Calculated properties

Task: estimate the r²SCAN result for a neutral silver antisite on the yttrium site in MgYAg (P31m) (calculated in a cell of 27 atoms).
Answer: D(E) averaged from about 0.4 eV below to about 0.4 eV above E_F 0.746 states/eV per atom

Q: What does PBE give for a lead substitutional on aluminum (next to 1 Cu and 3 Ru) in RuCuAl4 (R-3m) (1 out of 16) (remark: doubtful: the average over energy may be far from the value at the Fermi level itself, and can even change the other way)?
A: The D(E) averaged from about 0.4 eV below to about 0.4 eV above E_F is 0.378 states/eV per atom.

Q: What does LDA give for a neutral vacancy on the chlorine sublattice in ZrCl3 (P6_3/mcm) (calculated in a cell of 24 atoms) (remark: doubtful)?
A: The D(E) averaged from about 0.4 eV below to about 0.4 eV above E_F is 0.434 states/eV per atom.

Q: What does r²SCAN+D3(BJ) give for a hydrogen substitutional on oxygen in CsOs2O6 (I4_1/amd) (1 out of 24)?
A: The D(E) averaged from about 0.4 eV below to about 0.4 eV above E_F is 0.529 states/eV per atom.

Q: What does PBE+D3 give for Sn2Si3CGe4 (Imm2)?
A: The D(E) averaged from about 0.4 eV below to about 0.4 eV above E_F is 0.139 states/eV per atom.

Task: estimate the optB88-vdW result for RuNi2AgAl4 (P4/mmm).
Answer: D(E) averaged from about 0.4 eV below to about 0.4 eV above E_F 0.436 states/eV per atom

Task: estimate the PBE result for a gallium substitutional on nickel in PtNiCu6 (P4/mmm) (1 out of 4).
Answer: D(E) averaged from about 0.4 eV below to about 0.4 eV above E_F 0.397 states/eV per atom

Q: What does PBEsol give for a neutral vacancy on the titanium sublattice (site 1 of 3) in HfTi5N6 (P-3m1) (calculated in a cell of 48 atoms)?
A: The D(E) averaged from about 0.4 eV below to about 0.4 eV above E_F is 0.365 states/eV per atom.

Task: estimate the WC result for a tungsten substitutional on molybdenum (site 2 of 2) in TiMo2RuN2 (Imm2) (25% W doping).
Answer: D(E) averaged from about 0.4 eV below to about 0.4 eV above E_F 0.547 states/eV per atom

Task: estimate the vdW-DF2 result for CoCuSi2 (Pmc2_1).
Answer: D(E) averaged from about 0.4 eV below to about 0.4 eV above E_F 0.312 states/eV per atom

Task: estimate the r²SCAN result for Ta3W2C5 (Immm).
Answer: D(E) averaged from about 0.4 eV below to about 0.4 eV above E_F 0.376 states/eV per atom

Task: estimate the PBE result for a chlorine substitutional on tellurium (site 2 of 2) in In4Te3 (R-3m) (16.7% Cl doping).
Answer: D(E) averaged from about 0.4 eV below to about 0.4 eV above E_F 0.357 states/eV per atom

Task: estimate the PBE result for Y6GaB2Pb (P4/mmm).
Answer: D(E) averaged from about 0.4 eV below to about 0.4 eV above E_F 0.574 states/eV per atom

Task: estimate the LDA result for a carbon substitutional on nitrogen in Cu4SnN4 (P-43m) (1 out of 16).
Answer: D(E) averaged from about 0.4 eV below to about 0.4 eV above E_F 0.681 states/eV per atom

Q: What does AM05 give for an antimony substitutional on germanium in WGeSi (I4mm) (1 out of 9)?
A: The D(E) averaged from about 0.4 eV below to about 0.4 eV above E_F is 0.198 states/eV per atom.

Task: estimate the PBEsol result for Ta substituting for Ti in rock-salt TiC (Fm-3m) (1 in 16).
Answer: D(E) averaged from about 0.4 eV below to about 0.4 eV above E_F 0.174 states/eV per atom

Q: What does r²SCAN+D3(BJ)-ATM give for Mo6IrAu (Pm-3) (remark: doubtful: the average over energy may be far from the value at the Fermi level itself, and can even change the other way)?
A: The D(E) averaged from about 0.4 eV below to about 0.4 eV above E_F is 0.969 states/eV per atom.

Task: estimate the PBEsol result for PdNiGe2 (Pmn2_1).
Answer: D(E) averaged from about 0.4 eV below to about 0.4 eV above E_F 0.321 states/eV per atom

Task: estimate the PBE+D3(BJ)+SOC result for La3In (Fm-3m).
Answer: D(E) averaged from about 0.4 eV below to about 0.4 eV above E_F 1.727 states/eV per atom

Task: estimate the PBEsol result for Ge4ZrNbTi2O16 (I222) (remark: doubtful).
Answer: D(E) averaged from about 0.4 eV below to about 0.4 eV above E_F 0.204 states/eV per atom and spin polarization near the Fermi level 5.42 %

Task: estimate the PBE result for an oxygen substitutional on carbon in Na5C3N6 (Im-3m) (1 out of 6) (remark: doubtful).
Answer: D(E) averaged from about 0.4 eV below to about 0.4 eV above E_F 0.330 states/eV per atom

Task: estimate the r²SCAN result for Ti4Al3Si4Ge (C2).
Answer: D(E) averaged from about 0.4 eV below to about 0.4 eV above E_F 0.592 states/eV per atom and energy of mixing ΔE_mix (reference states: TiSiGe and TiAlSi, both in space group Fdd2) -12.69 meV per atom

Task: estimate the PBEsol result for a neutral vacancy on the copper sublattice in ZrCuSiAs (P4/nmm) (calculated in a cell of 32 atoms).
Answer: D(E) averaged from about 0.4 eV below to about 0.4 eV above E_F 0.196 states/eV per atom

Task: estimate the PBE result for an antimony substitutional on tellurium in InBTeF4 (F-43m) (1 out of 4) (remark: doubtful: the average over energy may be far from the value at the Fermi level itself, and can even change the other way).
Answer: D(E) averaged from about 0.4 eV below to about 0.4 eV above E_F 0.269 states/eV per atom

Task: estimate the PBEsol result for a neutral O interstitial in C54 TiGe2 (Fddd) (36-atom cell).
Answer: D(E) averaged from about 0.4 eV below to about 0.4 eV above E_F 0.387 states/eV per atom

Q: What does rSCAN give for a tungsten substitutional on vanadium (next to 6 N) in RuVCN (P3m1) (1 out of 8) (remark: doubtful: the average over energy may be far from the value at the Fermi level itself, and can even change the other way)?
A: The D(E) averaged from about 0.4 eV below to about 0.4 eV above E_F is 0.571 states/eV per atom.

Task: estimate the r²SCAN result for a gallium substitutional on silicon in alpha-ThSi2-type LaSi2 (1 out of 20).
Answer: D(E) averaged from about 0.4 eV below to about 0.4 eV above E_F 0.428 states/eV per atom

Task: estimate the LDA result for a boron substitutional on oxygen (4-fold site) in KNb4O5F (P4/mmm) (20% B doping).
Answer: D(E) averaged from about 0.4 eV below to about 0.4 eV above E_F 0.426 states/eV per atom

Task: estimate the AM05 result for V substituting for W in WSiC2 (R3m) (1 in 7).
Answer: D(E) averaged from about 0.4 eV below to about 0.4 eV above E_F 0.403 states/eV per atom

Q: What does PBE give for Ti3CN2 (P-3m1)?
A: The D(E) averaged from about 0.4 eV below to about 0.4 eV above E_F is 0.357 states/eV per atom.

Task: estimate the optB88-vdW result for a boron substitutional on carbon (site 1 of 4) in Nb2CN (Pm) (25% B doping).
Answer: D(E) averaged from about 0.4 eV below to about 0.4 eV above E_F 0.356 states/eV per atom

Task: estimate the r²SCAN result for theta-CuGa2.
Answer: D(E) averaged from about 0.4 eV below to about 0.4 eV above E_F 0.234 states/eV per atom